Simulation summary

We ran PBE on GaAlO3 in Cm ((100) biaxial strain, ε = -1%) and found that its d_max from O to its first coordination shell is 2.094 Å and its strain perpendicular to the (100) plane is 1.143 %. We ran mBJ on Ge2Zr3O10 in R-3m (2 GPa) and found that its computed band gap is 3.21 eV. When MgHgZnS3 in P3m1 is calculated with HSE06, the computed minimum direct band gap is 1.986 eV. When Rh5B4 in P63/mmc ((10-10) biaxial strain, ε = -1.2%) is calculated with PBEsol, the average DOS within approximately ±0.4 eV of the Fermi level is 0.323 states/eV per atom, the elastic strain energy is 3.094 meV/atom and the average in-plane stress (tensile positive) is -3.959 GPa. When cubic perovskite cesium lead chloride is calculated with PET-OMat-S (machine-learned potential), the polycrystalline longitudinal elastic wave velocity vl is 2.961 km s⁻¹, the S-wave velocity of the polycrystalline material is 1.544 km s⁻¹ and the θD from elastic constants is 153.4 K. As measured, CsPbCl3 (Pm-3m) has a longitudinal speed of sound of 2.594 km/s (cubic perovskite, single crystal, 323 K, isotropic Hill average from single-crystal elastic constants, ultrasonic pulse), a transverse speed of sound of 1.166 km/s (cubic perovskite, single crystal, 323 K, isotropic Hill average from single-crystal elastic constants, ultrasonic pulse) and a Debye temperature of 119 K (cubic perovskite, 323 K, from elastic constants, from Hill average velocities, pulse ultrasonic elastic constants). We ran PET-OMat-S (machine-learned potential) on ordered Sn0.5Si0.5O2 in Cmmm (ε_[001] = -0.5%, uniaxial) and found that its elastic strain energy is 0.265 meV/atom and its uniaxial tensile stress (negative in compression) is -1.688 GPa. When Cs2Sn2Cl3Br3 in P-4m2 is calculated with PBE+D3, the volume per atom is 37.6 Å^3/atom. We ran BLYP on Hf3ZrO8 in Amm2 (+3% uniaxial strain along [001]) and found that its volume per atom is 12.2 Å^3/atom. We ran LDA on Y2Al5N7 in R-3m and found that its hole conductivity effective mass (directional harmonic mean) is 0.444 mₑ. When zinc indate in Fd-3m (with the lattice vectors of ZnGa2O4) is calculated with PBE (remark: doubtful), the hole conductivity effective mass (directional harmonic mean) is 1.500 mₑ. When ZrPd4AuZn2 in R-3m (10 GPa) is calculated with PBE, the a is 4.417 Å, the lattice parameter c is 21.64 Å, the density is 11.51 g cm⁻³, the average nearest-neighbor distance is 2.670 Å, the distance from zirconium to the closest atom in its first coordination shell is 2.633 Å and the d_max from Zr to its first coordination shell is 2.702 Å. When Sr3Zr3In2N2 in P-4m2 ((001) biaxial strain, ε = -2.4%) is calculated with PBEsol, the a is 4.660 Å, the lattice parameter c is 9.710 Å, the density is 6.254 g cm⁻³, the average nearest-neighbor distance is 2.501 Å, the distance from indium to the closest atom in its first coordination shell is 3.184 Å and the d_max from In to its first coordination shell is 3.555 Å.